Computed values

Task: estimate the RPBE//rev-vdW-DF2 result for the CH3C(C)CHC(CH)CH3 + O → CH3C(CH)CHC(C)CH2 + OH reaction with all species adsorbed on Ru(10-15).
Answer: activation barrier from the separately adsorbed reactants 1.29 eV

Q: What does optB88-vdW//rev-vdW-DF2 give for the CHCHCHCH(C)O + O → CHCCHCH(C)O + OH reaction with all species adsorbed on Mo(111) (remark: the same calculation in rev-vdW-DF2 missed its lab check)?
A: The activation barrier from the separately adsorbed reactants is 1.77 eV.